First-principles data

With r2SCAN+rVV10, we obtain for the reaction GeH2C4H9* → GeH3* + CH2C(CH3)2(g) (β-hydride elimination; the group's β H atom goes to the Ge atom that bore the alkyl) at the two atoms of one dimer (Ge-GeH2C4H9 and Ge-H) on otherwise H-covered Si(001)-2×1, with its top layer of Ge (2.36 nm² cell) a H-Ge distance at the transition state (a bond that the reaction forms) of 1.65 Å, a C-H distance at the transition state (a bond that the reaction breaks) of 1.50 Å, a Ge-C distance at the transition state (a bond that the reaction breaks, shorter of two) of 2.18 Å, a Ge-C distance at the transition state (a bond that the reaction breaks, longer of two) of 2.37 Å and a lower bound on the transition state's imaginary frequency of 856 cm-1.

With r2SCAN+rVV10//rev-vdW-DF2, we obtain for the reaction Al(Me-amd)I* → AlI* + Me-amd* on Al-terminated Ni2Al3(10-11) (Me-amd: N,N'-dimethylacetamidinate) (remark: this method puts whole depositions too far uphill) a reaction energy (each species adsorbed separately) of 0.05 eV.